At the HSE06 level, TaNi2Au (Fmmm, #69) shows a volume of 13.7 Å³/atom.
At the PBEsol level, ordered Ge0.5Si0.5O2 (P21/c, #14) shows a volume of 8.7 Å³/atom.